At the rev-vdW-DF2 level, the reaction SiH3SiH2SiH2* → SiH2SiH2* + SiH3* on Si-terminated NbSi2(10-12) shows a breaking Si–Si bond length in the transition state of 2.66 Å, a magnitude of the TS imaginary frequency with the slab atoms held fixed of 58 1/cm, a q_Bader(ads) at the TS of -0.81 e and a ZPE correction to the forward barrier of -0.03 eV. According to rev-vdW-DF2, SiCl₂SiCl₃* → SiCl₃* + SiCl₂* on Ni/Si-terminated NiSi(111) (remark: an earlier saddle may be higher) has a breaking Si–Si bond length in the transition state of 3.25 Å, a magnitude of the TS imaginary frequency with the slab atoms held fixed of 57 1/cm, a q_Bader(ads) at the TS of -0.51 e and a ZPE correction to the forward barrier of -0.03 eV. According to rev-vdW-DF2, the reaction SiH2SiH2* → 2 SiH2* on Si/Ti-terminated C54-TiSi2(131) (axes a < b < c) (remark: the saddle has no imaginary mode on a rigid slab; the barrier may be too low, as DFT didn't follow the whole path) has a breaking Si–Si bond length in the transition state of 2.76 Å, a q_Bader(ads) at the TS of -0.75 e and a ZPE correction to the forward barrier of -0.03 eV. According to rev-vdW-DF2, the dissociation of adsorbed Si₂H₆ into 2 adsorbed SiH₃ on Si-terminated TiSi(210) (b < c < a setting) has a breaking Si–Si bond length in the transition state of 3.39 Å, a magnitude of the TS imaginary frequency with the slab atoms held fixed of 113 1/cm, a q_Bader(ads) at the TS of -0.62 e and a ZPE correction to the forward barrier of -0.02 eV. At the rev-vdW-DF2 level, the reaction SiCl2SiCl3* → SiCl3* + SiCl2* on Si-terminated CoSi2(111) shows a breaking Si–Si bond length in the transition state of 2.83 Å, a magnitude of the TS imaginary frequency with the slab atoms held fixed of 65 1/cm, a q_Bader(ads) at the TS of -0.21 e and a ZPE correction to the forward barrier of -0.02 eV. At the rev-vdW-DF2 level, the reaction SiH₃SiH* → SiH₃* + SiH* on Si-terminated PtSi(011) (axes b < a < c) shows a breaking Si–Si bond length in the transition state of 2.65 Å, a magnitude of the TS imaginary frequency with the slab atoms held fixed of 131 1/cm, a q_Bader(ads) at the TS of 0.43 e and a ZPE correction to the forward barrier of -0.05 eV. According to rev-vdW-DF2, SiH₂SiH₂* → 2 SiH₂* on Co/Si-terminated CoSi(100) (remark: the saddle has no imaginary mode on a rigid slab) has a breaking Si–Si bond length in the transition state of 3.16 Å, a q_Bader(ads) at the TS of 0.36 e and a ZPE correction to the forward barrier of -0.02 eV. At the rev-vdW-DF2 level, the elementary step SiH₂SiH₂_ads → 2 SiH₂_ads at the Si-terminated tetragonal WSi₂(112) surface shows a breaking Si–Si bond length in the transition state of 3.07 Å, a magnitude of the TS imaginary frequency with the slab atoms held fixed of 145 1/cm, a q_Bader(ads) at the TS of 0.07 e and a ZPE correction to the forward barrier of -0.05 eV.